First-principles data

Zr₆SiSb₂ (P31m), niobium-on-zirconium substitution (12-fold site), 1 in 18 | r²SCAN+SOC (remark: doubtful: it includes the strain energy of another functional's geometry) | substitution energy: 0.74 eV
Au₈CuGe₂ (C2/m), (010) facet, 5.3 Å film | r2SCAN | computed band gap: 0.00 eV